Calculated properties

[WC] white tin (tin): density of electronic states g(E) within roughly 0.2 eV on either side of the Fermi level = 0.471 states/eV per atom, average Fermi velocity = 12.84 10⁵ m/s
[SCAN] TiTaRuCu [P4mm]: density of electronic states g(E) within roughly 0.2 eV on either side of the Fermi level = 0.554 states/eV per atom, average Fermi velocity = 2.683 10⁵ m/s